Computed values

Within r²SCAN+rVV10, an uncharged 180° domain wall in a CuInP2S6-type monolayer of CuGaP2S6 (started between two rows of mobile ions, two walls per 4 cells) (remark: not checked against measurements; the wall may be at a saddle, and functionals differ widely) is found to have a domain-wall energy per unit length (negative when stripes are favoured) of -9.82 meV/Å, a domain-wall width from the steepest row-to-row gradient of 5.1 Å and a polar displacement ratio u_max/u_0 (peak between walls over uniform layer) of 1.01.
a bilayer of H-MoSeTe (Se-Mo-Te from the bottom) in AbA CbC stacking (anion positions in capital letters, lowest atomic plane first) was studied in DFT-LDA (remark: not checked against measurements), where its energy relative to AbA BaB stacking equals 45.46 meV per unit cell, its spacing of the atomic planes bounding the van der Waals gap equals 3.330 Å, its change in electrostatic potential from the bottom vacuum to the top vacuum equals 1198.6 mV, its rigid-layer shear (C) mode frequency equals 10.8 1/cm and its rigid-layer breathing mode frequency equals 23.4 1/cm.